Computed values

compound	case	method	remark	result
amorphous Si3N4 film surface with NH2 and NH site densities of 4.3 and 4.3 nm⁻², respectively	RuO4 adsorbed on a full inhibitor layer of trichloro(propyl)silane (bound by Si(nPr)Cl3 + H* → SiC3H7Cl2* + HCl; 2.6 per nm²), 1.16 nm² cell	r²SCAN+rVV10	one patch of a glass that a learned potential made; the slab has a lower form	d_min(O_molecule–H_surface) 2.33 Å; z(Ru, precursor) − z(top heavy atom, undisturbed layer) -0.5 Å; net Bader charge on the adsorbed molecule -0.16 e
amorphous Al2O3 with 7.2 OH per nm²	Mo(CO)6 adsorbed on a full inhibitor layer of trichloro(propyl)silane (bound by Si(nPr)Cl3 + H* → SiC3H7Cl2* + HCl; 2.7 per nm²), less one molecule per cell,, 1.11 nm² cell	r²SCAN+rVV10	one patch of a glass that a learned potential made; the slab has a lower form	d_min(O_molecule–H_surface) 2.23 Å; z(Mo, precursor) − z(top heavy atom, undisturbed layer) -1.8 Å; net Bader charge on the adsorbed molecule -0.04 e
amorphous SiO2 after drying, with exposed, strained Si and a free OH coverage of 1.4 per nm²	MoO2Cl2 adsorbed on a full inhibitor layer of (dimethylamino)trimethylsilane (bound by SiMe3(NMe2) → SiC3H9* + C2H6N*; 0.7 per nm²), 1.45 nm² cell	r²SCAN+rVV10	one patch of a glass that a learned potential made; the slab has a lower form	d_min(O_molecule–H_surface) 1.94 Å; z(Mo, precursor) − z(top heavy atom, undisturbed layer) -1.9 Å; net Bader charge on the adsorbed molecule -0.01 e